Simulation summary

ordered Mg1.875Zn0.125C [#216] | r²SCANh | theoretical energy gap: 1.62 eV
ordered Mg0.25Cd0.25Zn0.5O [#31], (010) surface | DFT-r2SCAN | γ_surf: 1.10 J/m2
LiTi4N4 [#87] | r²SCAN+rVV10 | crystallographic density Dx: 4.50 g/cm³ | energy relative to competing phases: 70 meV per atom | E_coh: 6.23 eV/atom | DOS(EF): 0.35 per eV per atom
La2NiSi2 [#12], no spin | DFT-r2SCAN | ΔEf: -0.74 eV/atom
Th2CN [#166], (10-14) surface | DFT-r2SCAN | γ_surf: 1.00 J/m2
ZnNi4O5 [C2/m] | DFT-r2SCAN | modulus of elasticity in shear: 94 GPa | Young's modulus of elasticity: 246 GPa
NiZrTe2 [#64] | r²SCAN+rVV10 | crystallographic density Dx: 6.80 g/cm³ | energy relative to competing phases: 14 meV per atom | E_coh: 4.77 eV/atom | DOS(EF): 0.21 per eV per atom
LaTaN3 [#74] | DFT-r2SCAN | crystallographic density Dx: 8.94 g/cm³ | energy relative to competing phases: 129 meV per atom | E_coh: 6.55 eV/atom | DOS(EF): 0.36 per eV per atom
Ba2CuSn3 [Fmmm] | DFT-r2SCAN | volume per atom: 32.8 Å³/atom
LiNi3Ga4 [#166], (01-15) surface, no spin | DFT-r2SCAN | vacuum work function: 4.06 eV
neodymium orthoferrite [#62] | DFT-HSE06 (remark: 4f moments left out) | magnetic moment per atom: 0.00 μ_B/atom
CuTa2S4 [#62] | r²SCAN+D4 | volume per atom: 17.8 Å³/atom
ordered Hf0.25Zr0.75O2 [#2], (112) surface | band alignment (HSE06, as a correction to r²SCAN) | E_CBM − E_CBM(GaAs) at the HSE06 level: 1.37 eV | HSE06 valence band offset (hole barrier) from GaAs: 2.56 eV | HSE06 barrier min(Φe, Φh) for injection from GaAs at the most stable surface: 1.37 eV
indium(III) fluoride [#167] | DFT-r2SCAN | magnetic moment per atom: 0.00 μ_B/atom
ordered Ga0.5Al0.5O [#166], (0001) surface | DFT-r2SCAN | γ_surf: 0.85 J/m2
PbGeS2 [#14] | DFT-r2SCAN | magnetic moment per atom: 0.00 μ_B/atom
Bi4SbSi5O18 [Pm] | DFT-HSE06 | ΔEf: -2.08 eV/atom
Hf3Si2 [P4/mbm] | DFT-r2SCAN | magnetic moment per atom: 0.00 μ_B/atom
FeNi8 [I4/mmm], (301) surface | DFT-r2SCAN | γ_surf: 2.22 J/m2
Li2RhGa [F-43m] | DFT-r2SCAN | modulus of elasticity in shear: 39 GPa | Young's modulus of elasticity: 102 GPa
CdGeO3 ilmenite [R-3] | r²SCAN+U | crystallographic density Dx: 6.84 g/cm³ | energy relative to competing phases: 12 meV per atom; vs experimental value: CdGeO3 (diopside type, C2/c): density 5.7 g/cm³ (direct density measurement)
AgGa [#62] | RPBE (remark: on (010)) | Cdl (RPBE): 15.3 μF/cm² | potential of zero charge (RPBE): -0.71 V
AgIrF6 [#148] | DFT-HSE06 | theoretical energy gap: 1.37 eV
rock-salt strontium telluride [#225], (100) surface | r²SCAN+rVV10 | γ_surf: 0.43 J/m2